DFT results

the gas-phase dissociative ionization e⁻ + CH2FO → CH2F + O⁺ + 2 e⁻ (parent molecule: fluoromethoxy radical) was studied in CCSD(T)//ωB97X-D3(BJ) (remark: not checked against measurements), where its 0 K thermochemical limit for the reaction equals 17.78 eV.
MoO2Cl2 adsorbed on a full inhibitor layer of aniline (bound by aniline → C6H6N* + ½ H2; 2.0 per nm²) on pristine W(110) (1.48 nm² cell) was studied in r2SCAN+rVV10 (remark: not checked against measurements), where its adsorption energy for molecular (undissociated) adsorption, negative if favorable equals -4.58 eV.
Within PBE0-D3(BJ), the gas-phase reaction BH2(vinyl) → BH + C2H4 (remark: not checked against measurements; the saddle lies below the separated products) is found to have a one-step enthalpy of the transition state relative to the reactants at 298 K of 219.1 kJ mol⁻¹ and a ΔS^‡ for one step at 298 K, 1 bar of -6 J/(mol K).
Rh2Si [Pnma] was studied in r2SCAN+SOC + Boltzmann transport (remark: the same calculation in r2SCAN missed its lab check; the mean free path is too short for Boltzmann transport to be reliable), where its ρph along the a axis at 373 K equals 83.3 μΩ·cm, its phonon-limited electrical resistivity along b at 373 K equals 89.3 μΩ·cm, its c-axis phonon-limited resistivity at 373 K equals 63.4 μΩ·cm and its ρph,avg at 373 K (average over directions) equals 77.0 μΩ·cm.
Within PBEsol ΔSCF on r2SCAN+rVV10 geometries, a surface Ru atom (bonded to 9 Ru, and to Si of the adsorbate; level with the adsorbate-free surface's top heavy atom) beside reacted SiMe3(OEt) (split into C4H11OSi (on Ru) and CH3 (on Ru)) on bare Ru(0001) surface (coverage 0.99 per nm²) (remark: its lab check passed, but had no case like this; other products may be lower) is found to have a Ru 3d5/2 core-electron binding energy (CEBE) from EF on a scale anchored to one measured line of 279.59 eV and a Ru 3d5/2 core-level shift with respect to the substrate line of -0.41 eV.
Within r2SCAN+rVV10, the band of the rock of CH3 bonded to C (mixed with the rock of CH2 bonded to C and N; the 3rd highest in wavenumber of 3 such; 2 modes per cell) at the reacting site after the step N-H* + Hf(NEtMe)4 → N-Hf(NEtMe)3* + HNEtMe on AlN(10-10) with NH2 and H coadsorbed one per site on all first-layer Al and N atoms respectively (0.9 nm² cell) (remark: noisy force constants; the product may have lower forms) is found to have a band composition (share of the assigned motion) of 48 %.
butanal adsorbed on Si0.5Ge0.5(100)-(2×1), with one H on each dimer atom (coverage 0.82 per nm², intact) was studied in rev-vdW-DF2//r2SCAN+rVV10 (remark: not checked against measurements; one random arrangement of the alloy; at best metastable, as a reacted form is lower in r2SCAN+rVV10), where its adsorbate binding energy Eb (more negative = stronger binding) equals -0.33 eV.
the fcc Cu(111) / 1 atomic plane of hcp Ti(0001) / fcc Cu(111) junction (listed from the bottom up, matched at 4:3:4 surface cells, strained by up to 0.4%, each crystal's close-packed rows turned from the last one's by 30° then 30°, the two leads twinned) was studied in DFT-r2SCAN (remark: an idealized interface; a layer is distorted or partly rebuilt), where its interlayer distance between the lower Cu and Ti equals 2.39 Å and its minimum Cu-Ti distance between the bottom Cu layer and the Ti layer equals 2.58 Å.
the gas-phase DEA reaction WF2(NH2) + e⁻ → WF(NH2)⁻ + F was studied in r2SCAN-D4//ωB97X-D3(BJ) (remark: not checked against measurements; a ground state's spin is unsure), where its 0 K thermochemical limit for the reaction equals 5.27 eV.
Within scalar-relativistic r2SCAN, a single gas-phase pair of neutral S and Tc atoms (lowest electronic state found, spin-unrestricted) is found to have a ⟨S²⟩ at 2 Å of 8.77.
gaseous Cu(OEt)⁻ (doublet, anion of: ethoxocopper) was studied in ωB97X-D3(BJ), where its zero-point energy correction equals 1.856 eV.
One impact of a neutral 50 eV Ar atom on silicon (100) (clean p(2×2) buckled-dimer starting surface, added fluorine coverage 13.5 nm⁻²) (incident at 75° from the normal, on a line that passes 1.42 Å from F 0.9 Å above the top and 1.69 Å from F 0.3 Å above the top, slab at 0 K, depths below the host's highest atom, negative above it) was studied in r2SCAN molecular dynamics (remark: one trajectory, not a mean), where its potential energy change at 26 fs equals 0.55 eV, its potential energy change at 30.2 fs equals 0.37 eV, its potential energy change at 40.5 fs equals 4.16 eV, its potential energy change at 56.5 fs equals 1.81 eV, its potential energy change at 87.4 fs equals 3.32 eV and its potential energy change at 118.2 fs equals 2.84 eV.